Computed values

crystal, case, functional, remark, electronic reaction energy [eV], reaction free energy with each gas at 1 bar (200 °C) [eV], reaction free energy with each gas at 1 bar (300 °C) [eV], reaction free energy with each gas at 1 bar (400 °C) [eV]
reaction 4 MoOCl3(g) + 4 CO(g) → Mo(s) + 3 MoCl4(g) + 4 CO2(g), -, optB88-vdW//rev-vdW-DF2, "this method missed its lab check, putting depositions too far uphill", -2.42, -0.67, -0.36, -0.06
"conversion of one RuO4(g) with 4 HCHO(g) to Ru(s), releasing 4 CO2(g) and 4 H2(g)", -, r2SCAN+rVV10//rev-vdW-DF2, "this method missed its lab check, putting depositions too far uphill", -8.33, -10.12, -10.41, -10.71
the reaction Rh(CH2CHCH2)(CO)2(g) → Rh(s) + 1/2 CH3CHCH2(g) + 1/2 CH2CCH2(g) + 2 CO(g), -, r2SCAN+rVV10//rev-vdW-DF2, "this method missed its lab check, putting depositions too far uphill", 1.71, 0.22, -0.06, -0.34
reaction Ir(C2H4)2Cp(g) + 5/2 H2(g) → Ir(s) + 9/2 C2H4(g), -, r2SCAN+rVV10//rev-vdW-DF2, "this method missed its lab check, putting depositions too far uphill", -0.17, -1.13, -1.38, -1.62
the reaction Co(iPr-dad)2(g) + 2 SiH2Cl2(g) → CoSi2(s) + 2 CH3CH(CH3)NCCHNC(CH3)CH3(g) + 2 H2(g) + 4 HCl(g), "iPr-dad: 1,4-diisopropyl-1,4-diazabutadiene", r2SCAN+rVV10//rev-vdW-DF2, "this method missed its lab check, putting depositions too far uphill", 6.02, 1.90, 1.16, 0.42
reaction Ru(C6H6)(chd)(g) + Al(CH3)3(g) → RuAl(s) + chd(g) + 25/21 C6H6(g) + 3/14 H2(g) + 13/7 CH4(g), "chd: 1,3-cyclohexadiene", rev-vdW-DF2, "this method missed its lab check, putting depositions too far uphill", -2.91, -4.07, -4.30, -4.53
reaction Ti(CH3)Cl3(g) + 9/2 [Al(CH3)2Cl]2(g) → Al3Ti(s) + 6 Al(CH3)Cl2(g) + 13 CH3(g), -, RPBE//rev-vdW-DF2, "this method missed its lab check, putting depositions too far uphill", 25.51, 14.55, 12.57, 10.62
the reaction Ti(C6H6)2(g) + 2 SiH2Cl2(g) → TiSi2(s) + 2 C6H6(g) + 4 HCl(g), -, RPBE//rev-vdW-DF2, "this method missed its lab check, putting depositions too far uphill", 0.83, -0.96, -1.33, -1.69
reaction AlH3(N(CH3)3)(g) → AlN(s) + 3 CH4(g), -, r2SCAN+rVV10//rev-vdW-DF2, "this method missed its lab check, putting depositions too far uphill", -5.29, -6.39, -6.63, -6.86
reaction RhH(PF3)4(g) + SiH3CH3(g) → RhSi(s) + 4 PF3(g) + 3/2 H2(g) + CH4(g), -, optB88-vdW//rev-vdW-DF2, "this method missed its lab check, putting depositions too far uphill", -0.03, -3.26, -3.87, -4.48
formation of solid NiSi from gaseous Ni(PF3)4 and SiH4 with release of 4 PF3(g) and 2 H2(g), -, RPBE//rev-vdW-DF2, "this method missed its lab check, putting depositions too far uphill", 0.52, -2.50, -3.07, -3.62
reaction 2 IrCp(CO)2(g) + 11 AlH3(N(CH3)3)(g) → Ir2Al9(s) + 2 AlCp(g) + 11 N(CH3)3(g) + 4 CO(g) + 33/2 H2(g), -, rev-vdW-DF2, "this method missed its lab check, putting depositions too far uphill", -1.73, -14.60, -17.08, -19.57